A surface Pd atom (bonded to 9 Pd, and to Si of the adsorbate; level with the adsorbate-free surface's top heavy atom) beside the adsorbed product of the step SiH4 → SiH3* + H* on Pd(111) (clean surface) (θ = 0.95 nm⁻²) was studied in RPBE ΔSCF on r2SCAN+rVV10 geometries (remark: its lab check passed, but had no case like this; the product may have lower forms), where its core-level Pd 3d5/2 binding energy (from the Fermi level, calibrated to one measured line) equals 335.73 eV and its core-level Pd 3d5/2 binding-energy shift (relative to the substrate's own line) equals 0.64 eV.